First-principles data

Calculations on a surface Ti atom (bonded to 5 O, and to F of the adsorbate; 0.6 Å below the adsorbate-free surface's top heavy atom) beside reacted ClF3 (split into ClF2 (on O) and F (on Ti)) on bare anatase TiO2(101) (coverage 0.86 per nm²) with r2SCAN ΔSCF on r2SCAN+rVV10 geometries (remark: its lab check passed, but had no case like this; its calibration, in a metal, may not carry over; other products may be lower; less sure, as electrons probably drifted into a level that the hole pulls down; less sure for a transition metal in a compound) yield an E_B(Ti 2p3/2) (adsorbate-free surface E_vac = 0, calibrated to one experimental line) of 463.73 eV.